Simulation summary

According to HSE06, RbNa2B3O6 (C2/c) has a calculated band gap of 5.66 eV.

At the r²SCAN+rVV10 level, Li5Cd2Bi5 (P4mm) shows a hyperbolic window width ΔE of 0.00 eV, a CIELAB chroma of 4, a lightness index L* of 89, an a* (+ red, − green) of -1, a b* color value (+ yellow, − blue) of 4 and a lowest principal plasma energy of 3.80 eV.

According to HSE06 with spin-orbit coupling, Sb2Te2Se (Cm) has a valence-band-edge valley splitting calculated with HSE06 of 0.000 meV and a difference between the minimum direct gap and the fundamental gap (HSE06+SOC) of 0.36 eV.

At the r²SCAN+rVV10 level, EuSnBr4 (R-3m) (remark: the magnetic order is undecided) shows a magnetization M of 1.17 Bohr magnetons per atom.

At the r²SCAN with independent particles and optB86b-vdW's gap, where absorption reaches 1 per μm level, Te2Se (P3m1) shows an optical absorption edge taken at α = 1 μm⁻¹ of 0.30 eV.

According to PBEsol, harmonic, Si4O5(PO4)2 (P-1) has a PBEsol frequency of the lowest zone-center optical mode (imaginary given as negative) of 63 cm-1, an ω_max(Γ) (PBEsol, no NAC) of 1211 cm-1, a lowest phonon frequency at cell-doubling q-points (PBEsol, negative if imaginary) of 14 cm-1, a PBEsol frequency of the most unstable phonon mode (negative, or 0 if no mode is unstable) of 0 cm-1, a PBEsol highest phonon frequency ω_max of 1275 cm-1 and a PBEsol mean phonon frequency ⟨ω⟩ of 553 cm-1.

At the r2SCAN level, NaBaOsH7 (C222_1) shows a heat of formation of -0.45 eV/atom.

According to r²SCAN+rVV10, tetragonal CsAuI3 perovskite (I4/mmm) has an electron density-of-states effective mass of 1.30 m_e, a minimum directional electron effective mass of 0.13 m_e, an energy separation to the next conduction band at the CBM of 2.20 eV, a hole density-of-states effective mass of 0.92 m_e, a hole effective mass in the lightest direction of 0.13 m_e and a highest hole effective mass in any crystal direction of 2.27 m_e.